Crystal & Symmetry & System & Theory & Volume [Å³/atom] \\
\hline
Ag7Ni2 & I4/mmm & - & EAM (force field) & 16.0 \\
MoP$_2$ (molybdenum diphosphide) & C2/m, no. 12 & -1.2% uniaxial strain along [001] & r²SCAN & 14.6 \\